Cd3F2Br2Cl2 (space group Fmmm) / LAK (remark: doubtful: it includes the strain energy of another functional's geometry) / excess enthalpy over a mechanical mixture of I4/mmm Cd3F2Br4 and I4/mmm Cd3F2Cl4 -1.851 meV per atom
Cd3F2Br3Cl (space group Fmm2) / SevenNet-0 (machine-learned potential) (remark: doubtful: the cell and its end members may not have kept one structure) / excess enthalpy over a mechanical mixture of I4/mmm Cd3F2Br4 and I4/mmm Cd3F2Cl4 0.089 meV per atom